Li8O7B2 in P-1
functional: r²SCAN
energy above competing phases: 26 meV/atom